(101) face of α-cristobalite (SiO2) bearing 4.9 single silanols (≡Si–OH) per square nanometre, reaction In-O-H* + SiH3(NiPr2) → In-O-SiH3* + HNiPr2 (next cycle's ligand exchange; following O-H* + InMe3 → O-InMe2* + CH4 and then O-InMe2* + H2O → O-InMe(OH)* + CH4 and then O-InMe(OH)* + H2O → O-In(OH)2* + CH4; the grafted In is bonded to one O and one OH of the surface), slab area 1.63 nm² per cell by rev-vdW-DF2//r2SCAN+rVV10 (remark: r2SCAN+rVV10 missed its lab check on barriers; a barrierless path may exist; a lower path may exist; the starting surface has a lower form) -> E_a (from the adsorbed state) 0.04 eV, ΔE‡ relative to separated reactants -0.48 eV
perovskite (SrZrO3)_8 cell with 1 O missing and Ga occupying 2 of the Zr positions, lowest-energy configuration found, zero stress, Amm2, pseudocubic axes a ≤ b ≤ c, single domain at 0 K, clamped strain by r2SCAN+rVV10 with PBEsol's Born charges and ε∞ (remark: this method missed its lab check; the cell is polar, so this may be a frozen ferroelectric's response) -> smallest principal component of the static permittivity tensor 23.7, intermediate principal component of the diagonalized static dielectric tensor 33.7, largest eigenvalue of the static dielectric tensor 37.6
reaction TiO(CH3CH(CH3)O)2* → Ti(CH3CH(CH3)O)2* + O* on N/Ti-terminated TiN(100) by r2SCAN+rVV10//rev-vdW-DF2 (remark: this method puts whole depositions too far uphill) -> energy change of the surface reaction, each species adsorbed on its own 1.80 eV
GaAs in F-43m, Se on As's site at the As core of the 90° Shockley partial, Burgers vector 1/6⟨112⟩, line along ⟨110⟩, glide plane (111), core structure: glide set, with the double-period reconstruction, one defect per 16.0 Å of line by DFT (r2SCAN) -> shortest bond length of Se at the dislocation core in the -1 charge state 2.42 Å, q_Löwdin(Se) at the dislocation core, defect charge q = -1 -0.10 e, lowest-energy site to core center distance (q = -1) 0.8 Å, ΔV/V (Voronoi) of its most favorable site in the clean core (q = -1) 2.9 %